{"formula": "ordered ZnTe0.2Se0.8", "sg": "I-4m2", "xc": "r2SCAN + spin-orbit coupling", "undoped Seebeck coefficient (a, 900 K) [μV/K]": -460, "undoped Seebeck coefficient (c, 900 K) [μV/K]": -815}